DFT results

With r²SCAN, we obtain for V_O with added H near the a-HfO$_{2}$/a-SiO$_{2}$ interface (2.0 Å into the amorphous HfO2 from interface 1) (remark: one site in one model; the defect moves or rebonds away from this site; a lower structure may be missing; the passivant doesn't stay bonded at the defect; a nearby site is lower; a lower state of another sort isn't counted; includes a wider rearrangement of the stack; not checked against measurements) an E$_{b}$(H) referenced to H interstitial 3.8 Å inside a-HfO$_{2}$, bound > 0, E$_{F}$ = E$_{V}$ of a-HfO$_{2}$ of -1.33 eV.